Calculations on Hf4Au2AlIn in P4/mmm (1 + 1 superlattice) with DFT-PBEsol yield a density of states N(E) averaged over approximately EF ± 0.4 eV of 0.821 states/eV per atom.
With DFT-PBEsol, we obtain for Cu2PdAuSn2 in P4/nmm (2/2 SL) a density of states N(E) averaged over approximately EF ± 0.4 eV of 0.326 states/eV per atom.
With PET-MAD-S 1.6 (machine-learned potential), we obtain for VW2Si3C6 in P3m1 a bulk modulus B of 225 GPa.
With DFT-r2SCAN, we obtain for Sn3Ge3S2Se2Te2 in Pmm2 (1/1 SL) a Sn–neighbour distance averaged over the 6 closest atoms of 3.002 Å.